4H-SiC, magnesium dopant on a carbon site, 4H, Mg_C(k), q = 0, relaxed to an off-site Mg_i–V_C-like geometry, n_def = 1×10²⁰ cm⁻³, orientational average by r²SCAN + T-matrix and Boltzmann transport (remark: this method missed its lab check) -> κ_lat at 300 K with the defects modeled as pure mass disorder 390 W m-1 K-1, phonon thermal conductivity at 300 K with defect-induced force-constant changes but no mass difference 168 W m-1 K-1
w-AlN, yttrium dopant on an aluminum site, neutral defects at 1e20 cm⁻³ by HSE06 (partly with r²SCAN force constants) + T-matrix and Boltzmann transport (remark: the same calculation in r2SCAN missed its lab check) -> phonon thermal conductivity normal to the c-axis at 300 K 133 W m-1 K-1, lattice thermal conductivity along the c axis at 300 K 132 W m-1 K-1
hexagonal GaN, zinc dopant on a gallium site, defects of charge -1 at 1×10²⁰ cm⁻³, no scattering by free electrons or holes, mean over crystal directions by PBEsol (partly with r²SCAN force constants) + T-matrix and Boltzmann transport (remark: the same calculation in r2SCAN missed its lab check on dopants that give free carriers; the defect's scattering is probably a little low) -> phonon thermal conductivity at 300 K with defect-induced force-constant changes but no mass difference 173 W m-1 K-1
MgO [Fm-3m], V_O, charge state q = 0 by r²SCAN + T-matrix and Boltzmann transport (remark: this method missed its lab check; the change in the bonds probably reaches beyond the atoms calculated; a lower structure may have been missed; this charge state may not be the stable one) -> 300 K lattice thermal conductivity at a defect density of 1E17 cm-3 53.8 W m-1 K-1, lattice component of the thermal conductivity at 300 K with 1 × 10¹⁸ defects per cm³ 53.7 W m-1 K-1, κ_L at 300 K with 1 × 10¹⁹ defects/cm³ 53.4 W m-1 K-1, κ_ph (T = 300 K, N_def = 1 × 10²⁰ cm⁻³) 50.0 W m-1 K-1, lattice part of the thermal conductivity at 300 K with 1 × 10²¹ defects per cm³ 34.8 W m-1 K-1
beta-Si3N4 [P63/m], zirconium dopant on a silicon site, neutral charge state, isotropic average by PBEsol (partly with r²SCAN force constants) + T-matrix and Boltzmann transport (remark: the same calculation in r2SCAN missed its lab check; may not be converged in the phonon mesh; this method makes the pure crystal's conductivity far too high) -> 300 K lattice thermal conductivity at a defect density of 1E17 cm-3 162 W m-1 K-1, lattice component of the thermal conductivity at 300 K with 1 × 10¹⁸ defects per cm³ 156 W m-1 K-1, κ_L at 300 K with 1 × 10¹⁹ defects/cm³ 121 W m-1 K-1, κ_ph (T = 300 K, N_def = 1 × 10²⁰ cm⁻³) 57.4 W m-1 K-1
zinc-blende AlAs [F-43m], Mo on Al's site, charge +1, 2 unpaired electrons, no free-carrier scattering, 1e20 defects/cm³ by HSE06 (partly with r²SCAN force constants) + T-matrix and Boltzmann transport (remark: the same calculation in r2SCAN missed its lab check on dopants that give free carriers; the defect's scattering is probably a little low; leaves out scattering by the defect's spin or reorientation) -> phonon thermal conductivity at 300 K with defect-induced force-constant changes but no mass difference 61.0 W m-1 K-1
cubic GaP, arsenic dopant on a gallium site, N_defect = 1e20 cm^-3, charge state +2, free-carrier scattering omitted by HSE06 (partly with r²SCAN force constants) + T-matrix and Boltzmann transport (remark: the same calculation in r2SCAN missed its lab check on dopants that give free carriers) -> κ_lat at 300 K with the defects modeled as pure mass disorder 113 W m-1 K-1
monoclinic HfO2, iron dopant on a hafnium site, defect conc. 1E20/cm3, q = -1, 5 unpaired e⁻, directional avg., excl. free-carrier scattering by PBEsol (partly with r²SCAN force constants) + T-matrix and Boltzmann transport (remark: the same calculation in r2SCAN missed its lab check on dopants that give free carriers; the defect's scattering is probably a little low; leaves out scattering by the defect's spin or reorientation; the host's anharmonic force constants fit less well than usual) -> κ_lat at 300 K with boundary scattering (L = 20 nm) 4.96 W m-1 K-1, κ_lat at 300 K with boundary scattering (L = 100 nm) 7.57 W m-1 K-1, κ_lat at 300 K with boundary scattering (L = 1000 nm) 10.4 W m-1 K-1
C [Fd-3m], B on C's site, neutral, 1 unpaired electron, 1e20 defects/cm³ by r²SCAN + T-matrix and Boltzmann transport (remark: this method missed its lab check; leaves out scattering by the defect's spin or reorientation; the change in the bonds probably reaches beyond the atoms calculated; rough, as its electronic state depends on the k-points; the force constants are rough; sensitive to a small gap between the defect's levels) -> κ_lat at 300 K with boundary scattering (L = 20 nm) 71.2 W m-1 K-1, κ_lat at 300 K with boundary scattering (L = 100 nm) 244 W m-1 K-1, κ_lat at 300 K with boundary scattering (L = 1000 nm) 698 W m-1 K-1
β-Ga2O3 [C2/m], cobalt dopant on a gallium site, octahedral Ga site, neutral charge state, defect concentration 1 × 10²⁰ cm⁻³, directionally averaged by r²SCAN + T-matrix and Boltzmann transport (remark: this method missed its lab check) -> κ_lat at 300 K with the defects modeled as pure mass disorder 18.7 W m-1 K-1, phonon thermal conductivity at 300 K with defect-induced force-constant changes but no mass difference 18.1 W m-1 K-1
sapphire (Al2O3), carbon interstitial, q = +4, w/o free-carrier scattering, directional avg. by PBEsol (partly with r²SCAN force constants) + T-matrix and Boltzmann transport (remark: the same calculation in r2SCAN missed its lab check on dopants that give free carriers; the defect's scattering is probably a little low) -> 300 K lattice thermal conductivity at a defect density of 1E17 cm-3 36.4 W m-1 K-1, lattice component of the thermal conductivity at 300 K with 1 × 10¹⁸ defects per cm³ 36.3 W m-1 K-1, κ_L at 300 K with 1 × 10¹⁹ defects/cm³ 34.9 W m-1 K-1, κ_ph (T = 300 K, N_def = 1 × 10²⁰ cm⁻³) 27.4 W m-1 K-1, lattice part of the thermal conductivity at 300 K with 1 × 10²¹ defects per cm³ 15.0 W m-1 K-1
monoclinic ZrO2 [P21/c], hydrogen interstitial, q = +1, w/o free-carrier scattering, directional avg. by PBEsol (partly with r²SCAN force constants) + T-matrix and Boltzmann transport (remark: the same calculation in r2SCAN missed its lab check on dopants that give free carriers; the defect's scattering is probably a little low; the host's anharmonic force constants fit less well than usual) -> 300 K lattice thermal conductivity at a defect density of 1E17 cm-3 10.7 W m-1 K-1, lattice component of the thermal conductivity at 300 K with 1 × 10¹⁸ defects per cm³ 10.7 W m-1 K-1, κ_L at 300 K with 1 × 10¹⁹ defects/cm³ 10.7 W m-1 K-1, κ_ph (T = 300 K, N_def = 1 × 10²⁰ cm⁻³) 10.3 W m-1 K-1, lattice part of the thermal conductivity at 300 K with 1 × 10²¹ defects per cm³ 8.24 W m-1 K-1
c-BAs, phosphorus interstitial, N_defect = 1e20 cm^-3, charge state -1, free-carrier scattering omitted by r²SCAN + T-matrix and Boltzmann transport (remark: this method missed its lab check on dopants that give free carriers) -> κ_lat at 300 K with boundary scattering (L = 20 nm) 16.4 W m-1 K-1, κ_lat at 300 K with boundary scattering (L = 100 nm) 37.5 W m-1 K-1, κ_lat at 300 K with boundary scattering (L = 1000 nm) 66.9 W m-1 K-1
c-Si, iridium on a lattice site, charge state q = 0, spin S = 1/2, defect density 1×10²⁰ cm⁻³ by PBEsol (partly with r²SCAN force constants) + T-matrix and Boltzmann transport (remark: the same calculation in r2SCAN missed its lab check; leaves out scattering by the defect's spin or reorientation; rough, as its electronic state depends on the k-points) -> κ_lat at 300 K with the defects modeled as pure mass disorder 51.0 W m-1 K-1, phonon thermal conductivity at 300 K with defect-induced force-constant changes but no mass difference 60.4 W m-1 K-1
GaInZnO4 [R3m], antimony dopant on a gallium site, ordered host, defect charge +2, defect density 1E20/cm³, carrier scattering of phonons omitted, direction-averaged by PBEsol (partly with r²SCAN force constants) + T-matrix and Boltzmann transport (remark: the same calculation in r2SCAN missed its lab check on dopants that give free carriers; the defect's scattering is probably a little low; the real, disordered material conducts heat much less well) -> κ_lat at 300 K with boundary scattering (L = 20 nm) 4.84 W m-1 K-1, κ_lat at 300 K with boundary scattering (L = 100 nm) 8.40 W m-1 K-1, κ_lat at 300 K with boundary scattering (L = 1000 nm) 14.3 W m-1 K-1
zinc-blende GaAs [F-43m], Sn on Ga's site, charge +1, no free-carrier scattering, 1e20 defects/cm³ by PBEsol (partly with r²SCAN force constants) + T-matrix and Boltzmann transport (remark: the same calculation in r2SCAN missed its lab check on dopants that give free carriers) -> κ_lat at 300 K with the defects modeled as pure mass disorder 30.3 W m-1 K-1